Calculations on Cu_i^0 in MgCdSn2O6 [R3] (cell size N_atoms = 40) with PBE yield a calculated widest gap near the Fermi level of 0.443 eV and a calculated gap between filled and empty levels of 0.000 eV.